Calculated properties

| compound | space group | case | experimental value | functional | remark | formation energy [eV/atom] |
|---|---|---|---|---|---|---|
| Ce4PdPtN4 | Cmmm | - | - | PET-OMat-S (machine-learned potential) | - | -1.35 |
| PdNi3 | C2/m, #12 | spins ferromagnetic | - | DFT-LDA | doubtful: it includes the strain energy of another functional's geometry | 0.07 |
| Pb3Cd2S5 | R3m, #160 | - | - | rev-vdW-DF2 | - | -0.63 |
| CdZn4S3Se2 | I-4m2 | - | - | WC | doubtful: it includes the strain energy of another functional's geometry | -0.72 |
| VW5Sn2 | P-4m2 | - | - | DFT (PBEsol) | - | 0.21 |
| CsPtF6 | R-3m, #166 | - | - | WC | - | -1.95 |
| MgGaInSe2STe | P1, #1 | - | - | PET-MAD-S 1.6 (machine-learned potential) | - | -0.88 |
| BaTa3O8 | C2/m, #12 | - | - | BEEF-vdW | - | -2.82 |
| UMn2 | Imma | - | - | DFT (PBEsol) | - | -0.07 |
| hexagonal Ni2Si | - | - | Ni2Si (orthorhombic, Pnma): formation enthalpy -34.1 kcal/mol (298 K) | r2SCAN meta-GGA | - | -0.49 |
| NbMoTi6 | P4/mmm, #123 | - | - | DFT-LDA | doubtful: it includes the strain energy of another functional's geometry | 0.08 |
| La2NBi | P4/nmm | - | - | rSCAN | doubtful: it includes the strain energy of another functional's geometry | -1.52 |
| Pt3Cu3Ga2 | Pmmm, #47 | - | - | PET-OMat-S (machine-learned potential) | - | -0.39 |
| Y2PdZnO6 | R-3 | - | - | r2SCAN meta-GGA | - | -2.43 |
| LiTi2C | R-3m, #166 | - | - | PET-OMat-S (machine-learned potential) | - | -0.38 |
| Sn3TiSSe7 | Cm, #8 | - | - | r2SCAN+SOC | doubtful: it includes the strain energy of another functional's geometry | -0.62 |
| Zn5S2Se2Te | P-1, #2 | - | - | OFR2 | doubtful: it includes the strain energy of another functional's geometry | -0.47 |
| FePtNi4 | C2/m | - | - | OFR2 | doubtful: it includes the strain energy of another functional's geometry | -0.11 |
| Y2PdMn3Ga4 | P-4m2 | - | - | AM05 | doubtful: it includes the strain energy of another functional's geometry | -0.28 |
| Ta8Si | I4/mmm | - | - | PET-OMat-S (machine-learned potential) | - | -0.09 |
| Ti6CoCu | I4/mmm, #139 | - | - | SevenNet-l3i5 (machine-learned potential) | - | -0.16 |
| GaIn3AlN5 | R3m | - | - | HSE06 hybrid DFT | - | -0.26 |
| Ti8MoWRh6 | I4/mmm | - | - | r2SCAN meta-GGA | - | -0.67 |
| Ti4Co5Al | P4/mmm, #123 | - | - | DFT (PBEsol) | - | -0.47 |
| ScInAlN3 | P3m1, #156 | - | - | SevenNet-l3i5 (machine-learned potential) | - | -0.94 |
| Ta2NbC3 | Cmcm, #63 | - | - | AM05 | doubtful: it includes the strain energy of another functional's geometry | -0.69 |
| Ca8Pd5AuZn2 | Fmm2, #42 | Fmm2 order with 17% unlike pairs | - | r2SCAN meta-GGA | - | -0.63 |
| Mg5Y3 | I4/mmm, #139 | - | - | SOGGA11 | - | -0.09 |
| In2Ga4Te5Se | Cm, #8 | - | - | rev-vdW-DF2 | - | -0.34 |
| Si2S3Se | P-1, #2 | P-1 order with 50% unlike pairs | - | rev-vdW-DF2 | - | -0.64 |
| Mo2C | I4/mcm, #140 | - | Mo2C (phase not stated): formation enthalpy -10.9 kcal/mol (298 K) | r2SCAN meta-GGA | - | 0.18 |
| Ca4PdCuZn2 | P-6m2, #187 | - | - | r2SCAN+D3(BJ) | - | -0.27 |